Computed values

Within GGA-PBEsol, a neutral vacant silicon site in Li₁₅Si₄ (space group I4̄3d) (Li-rich case, periodic cell with 38 atoms) is found to have an energy of formation of -0.11 eV.